* Au_4 cluster on TiN(111) with F at 100% of the next-layer N sites: r²SCAN+rVV10 (remark: an idealized termination; this method missed its lab check; reactions weren't searched for, so a lower one may exist) energy of the configuration with broken surface bonds relative to the lowest-energy intact one -0.19 eV